First-principles data

| compound | symmetry | functional | G [GPa] | Young's modulus [GPa] |
|---|---|---|---|---|
| monoclinic lutetium bismuth oxide (LuBiO₄) | P2/c, no. 13 | r²SCAN | 32 | 90 |
| triclinic GdZr₇O₁₅F | P1, no. 1 | r²SCAN | 81 | 210 |
| orthorhombic barium actinium nickel sulfide (BaAc₄NiS₄) | Cmcm, no. 63 | GGA-PBEsol | 30 | 78 |
| gurimite (Ba₃V₂O₈) | - | r²SCAN | 35 | 92 |